[r2SCAN meta-GGA] zinc impurity at the CSL Σ5 (210)[001] symmetric tilt boundary in fcc iridium, substituting for Ir 3.7 Å from the boundary plane, one solute atom per 0.83 nm² (remark: this method missed its lab check): ΔE_seg (bulk Ir substitutional reference, negative = exothermic segregation) = -0.14 eV